First-principles data

wurtzite GaN (P6₃mc), Mg_Ga-In_Ga associate, charge 0, spin 1/2, about C1 symmetry, nucleus: Ga with 4 N at 1.91 to 1.96 Å, 1.91 Å from the atom with the most spin, the 2nd highest in isotropic coupling's size of 3 such
functional: r2SCAN on HSE06 geometries
remark: may not be the lowest state of this charge; the cell is far too small for this state; sensitive to the k-mesh; the isotropic part lacks core polarization; in a test radical the isotropic part was over 25% off the all-electron value
isotropic hf interaction constant a of ⁶⁹Ga: -29.5 MHz
Ga-69 dipolar hyperfine constant A_dip (A∥ = A_iso + 2A_dip): 1.00 MHz